RbAlBr$_6$ (space group P1) / mBEEF (remark: doubtful) / hole mass (harmonic mean over directions): 3.797 m_e
Ba$_3$CoO$_6$ (space group C2/m) / DFT (PBEsol) / net magnetic moment: 0.3 μB/atom
MgZn$_4$O$_5$ (space group I4/mmm) / DFT (PBEsol) / lowest optical phonon at the zone centre (negative if imaginary): 91.43 cm⁻¹ / mean lattice thermal conductivity at 300 K: 10.04 W/(m K) / lattice thermal conductivity across the c axis at 300 K: 10.59 W/(m K) / mean lattice thermal conductivity at 300 K with a single isotope of each element: 10.15 W/(m K)
ScNi2Si2 (space group I4/mmm) / r2SCAN meta-GGA / density: 5.293 g/cm³ / mean distance to the nearest neighbour: 2.390 Å / lattice constant a: 3.795 Å / lattice constant c: 9.523 Å / mean distance from the Ni site to its 4 nearest neighbours: 2.256 Å; vs observed: a = 3.806, c = 9.579 Å (tetragonal)
Mg2Cd4S3Se3 (space group P3m1) / r2SCAN meta-GGA / volume: 26 Å³/atom
AgSb$_3$ (space group R$\bar{3}$m) / optB88-vdW / density of states within about 0.2 eV of the Fermi level: 0.552 states/eV per atom / mean Fermi velocity: 9.387 10⁵ m/s
Sc$_3$Ga$_2$N$_5$ (space group C2/m), on the lattice of Sc3In2N5 / HSE06 hybrid DFT / calculated band gap: 2.2 eV
Ti$_2$Ir$_3$Al (space group P4/mmm) / MS-PBEl / formation energy: -1.0 eV/atom
VAgGa$_2$ (space group P4/mmm) / r2SCAN+D3(BJ)-ATM (remark: doubtful) / mean Fermi velocity: 4.194 10⁵ m/s
Al4PAs2Sb (space group P-4m2) / DFT (PBEsol) (remark: doubtful) / static dielectric constant: 12
Pb2SnSTeSe (space group C2) / PET-OMat-S (machine-learned potential) (remark: doubtful: the cell and its end members may not have kept one structure) / energy of mixing from Pb2SnSSe2 and Pb2SnSTe2 in the Imm2 structure: 11.15 meV/atom
GeSb$_2$Se$_4$ (space group R$\bar{3}$m) / r2SCAN+rVV10 / volume: 26 Å³/atom
Mo$_3$Si$_4$C$_7$ (space group R3m) / DFT (PBEsol) / formation energy: 0.1 eV/atom
BaSbBi (space group Cmmm), at 4.5 GPa / r2SCAN meta-GGA / lattice constant a: 4.491 Å / lattice constant b: 18.16 Å / lattice constant c: 4.820 Å / density: 7.908 g/cm³ / mean distance to the nearest neighbour: 3.243 Å / mean distance from the Bi site to its 2 nearest neighbours: 3.027 Å
C15 NbCr$_2$ (space group Fd$\bar{3}$m), +0.5% biaxial strain in the (001) plane / r2SCAN meta-GGA / density: 7.889 g/cm³ / mean distance to the nearest neighbour: 2.579 Å / shortest distance from Cr to its first shell of neighbours: 2.442 Å / longest distance from Cr to its first shell of neighbours: 2.457 Å / strain normal to the (001) plane: -0.686 %; vs observed: unstrained NbCr2 (C15, Fd-3m): density = 7.7 g/cm³ (298 K)
ZnSnP$_2$ (space group P$\bar{4}$m2), at 2 GPa / DFT (PBEsol) (remark: without LO-TO splitting) / highest zone-center phonon frequency: 340 cm-1
CuCNSe (space group R3m) / vdW-DF-cx (remark: without LO-TO splitting) / highest zone-center phonon frequency: 2132 cm-1
RbZnP (space group P$\bar{6}$m2) / DFT (PBEsol) / volume: 25 Å³/atom
BaPH (space group R3m) / DFT (PBEsol) (remark: doubtful) / static dielectric constant: 16
Sc$_4$In$_3$N$_7$ (space group R$\bar{3}$m) / DFT (PBEsol) / calculated band gap: 0.5 eV
Sn$_2$CSi (space group P$\bar{6}$m2) / SevenNet-l3i5 (machine-learned potential) / formation energy: 0.6 eV/atom
K$_4$Na$_2$AsP (space group P$\bar{6}$m2) / HSE06 hybrid DFT / calculated band gap: 0.8 eV
LiTiPtAl (space group F$\bar{4}$3m) / HSE06 hybrid DFT / calculated band gap: 1.7 eV
Na$_2$SnZrS$_4$ (space group P2/m), on the lattice of Na2SnZrSe4 / r2SCAN meta-GGA / calculated band gap: 0.4 eV
CsZnSbBr$_6$ (space group P312) / r2SCAN meta-GGA / formation energy: -1.2 eV/atom
KLi$_2$F$_3$ (space group Immm) / AFQMC / cohesive energy: 4.254 eV/atom
ScWN3 (space group Ama2) / r2SCAN+rVV10 / calculated band gap: 1.4 eV
Mo$_2$CuRh (space group Pmm2) / HSE06 hybrid DFT / calculated band gap: 0.0 eV
ZrNbMo (space group P3m1) / PBEsol+DMFT / largest lasting moment of a d shell in the paramagnet: 0.103 μB / largest instantaneous moment of a d shell: 1.762 μB / mass enhancement of the quasiparticles: 1.072
rubidium lithium oxide RbLi2O3 (space group Imm2) / vdW-DF2 (remark: doubtful: the cell and its end members may not have kept one structure) / energy of mixing from RbO and LiO in the Immm structure: 93.46 meV/atom
Pd$_3$NiSi$_2$ (space group P$\bar{4}$m2) / DFT (PBEsol) (remark: without LO-TO splitting) / highest zone-center phonon frequency: 372 cm-1
BaInGa3 (space group I-4m2) / DFT (PBEsol) / volume: 23 Å³/atom